Calculated properties

When NbRuIrCo (space group Pmmm) (at 1.5 GPa) is calculated with HSE06, the calculated bandgap energy is 0.00 eV.

We ran HSE06+D3 on Hf<sub>2</sub>PtS<sub>6</sub> (space group P-3m1, #164) (+2% axial strain in the [11-20] direction) and found that its calculated bandgap energy is 1.50 eV.

When VS<sub>2</sub>IBr (space group P-1, #2) is calculated with LDA, the calculated bandgap energy is 0.72 eV.

When MgHfO<sub>3</sub> (space group C2/m, #12) is calculated with LDA, the calculated bandgap energy is 3.04 eV.

We ran TASK on AlSCl (space group P3m1, #156) and found that its calculated bandgap energy is 5.25 eV.

We ran HSE12 on SrCaHf<sub>3</sub>O<sub>8</sub> (space group Cm, #8) and found that its calculated bandgap energy is 6.40 eV.

We ran HSE06 on CrTiWN<sub>3</sub> (space group P3m1, #156) and found that its calculated bandgap energy is 0.00 eV.

When ZrTe2 (space group P21/m) is calculated with HSEsol, the calculated bandgap energy is 0.25 eV.

When CuIn<sub>2</sub>SbSe<sub>2</sub> (space group I-4m2, #119) is calculated with PBEsol, the calculated bandgap energy is 0.00 eV.

When ZrNbGe (space group I4/mmm, #139) is calculated with HSE06, the calculated bandgap energy is 0.00 eV.

We ran revTPSS on Ta<sub>3</sub>As (space group Pm-3n, #223) (lattice parameters set to V<sub>3</sub>As values) and found that its calculated bandgap energy is 0.00 eV.

When TlNbO<sub>3</sub> (space group R3m, #160) is calculated with HSE06, the calculated bandgap energy is 2.60 eV.

When AlGa (space group Cm) is calculated with LDA, the calculated bandgap energy is 0.00 eV.

We ran HSE06 on Mg<sub>5</sub>ZnO<sub>6</sub> (space group R32, #155) (ε<sub>biax</sub> = +1% in the (0001) plane, all other strains zero) and found that its calculated bandgap energy is 4.28 eV.

When LiBeP (space group P4/nmm, #129) (+1.5% axial strain in the [001] direction) is calculated with GW (G0W0 from PBE), the calculated bandgap energy is 2.02 eV.

We ran HSE06 on BaFCl (space group P4/nmm) (on the lattice of EuFCl) and found that its calculated bandgap energy is 6.47 eV.

When Ni<sub>3</sub>Zn (space group Pm-3m, #221) (lattice parameters set to Ni<sub>3</sub>Al values) is calculated with r²SCAN+rVV10, the calculated bandgap energy is 0.00 eV.

We ran PBEsol+DMFT on rhombohedral BiFeO3 (space group R3c) (+1% biaxial strain in the (10-10) plane) and found that its calculated bandgap energy is 2.94 eV.

When Na<sub>2</sub>ZnSiSe<sub>4</sub> (space group I-42m, #121) is calculated with HSEsol, the calculated bandgap energy is 2.95 eV.

We ran HSE06 on ZrTiAg<sub>2</sub>Cu<sub>2</sub>In<sub>2</sub> (space group P-4m2, #115) (lattice parameters set to ZrTiPd<sub>2</sub>Cu<sub>2</sub>In<sub>2</sub> values) and found that its calculated bandgap energy is 0.00 eV.

We ran HSE06 on AlBN<sub>2</sub> (space group Pm, #6) and found that its calculated bandgap energy is 2.63 eV.

We ran WC on Cu<sub>2</sub>YGaSe<sub>4</sub> (space group I-42m, #121) and found that its calculated bandgap energy is 0.88 eV.

When ordered Rb<sub>0.75</sub>K<sub>0.25</sub>I (space group Cmmm, #65) (under biaxial strain of -1% in the (001) plane) is calculated with HSE06, the calculated bandgap energy is 4.85 eV.

When Heusler Co<sub>2</sub>MnSb (space group Fm-3m, #225) (under 3 GPa pressure) is calculated with PBEsol+DMFT, the calculated bandgap energy is 0.00 eV.

When TiSiO<sub>4</sub> (space group I-4, #82) (under biaxial strain of +1.5% in the (001) plane) is calculated with QSGW, the calculated bandgap energy is 8.97 eV.

We ran N12 on Hg<sub>2</sub>MgZn<sub>3</sub>S<sub>6</sub> (space group Cm, #8) (under +2.25% shear between [001] and [010]) and found that its calculated bandgap energy is 1.09 eV.

We ran HSE06 on Ba2ZnCd3Ge4 (space group C222) (on the lattice of Ba2MgCd3Ge4) and found that its calculated bandgap energy is 0.00 eV.

When Zn2SnSiSbP3 (space group P1) is calculated with SCAN0, the calculated bandgap energy is 2.16 eV.

When Ti<sub>4</sub>IrZn (space group P4/mmm, #123) is calculated with r²SCAN+SOC, the calculated bandgap energy is 0.00 eV.

We ran rVV10 on CaMgVI<sub>6</sub> (space group P312, #149) and found that its calculated bandgap energy is 1.44 eV.

We ran HSE06 on Sr<sub>5</sub>CaO<sub>6</sub> (space group C2/m, #12) and found that its calculated bandgap energy is 4.84 eV.

We ran B1WC on inverse perovskite Ca<sub>3</sub>SnO (under biaxial strain of +0.75% in the (111) plane) and found that its calculated bandgap energy is 0.60 eV.